DFT results

trigonal SnZn₂Rh₃ (P3̄m1) by DFT (r2SCAN) => unscreened plasma energy of free electrons 4.66 eV, least unscreened plasma energy over polarisations 4.09 eV, lowest plasmon 18.07 eV, sunlight absorbed by an opaque piece 45 %, daylight through a 10 nm film 24 %, width of hyperbolic range 0.00 eV
triclinic C₁₈H₁₃BrN₂O (P1̄) by r2SCAN+rVV10 shifted to the HSE06 gap => refractive index at long wavelengths 1.86, electronic permittivity 3.48, refractive index at 589 nm 1.94, birefringence at long wavelengths 0.313, birefringence at 589 nm 0.391, Abbe number 14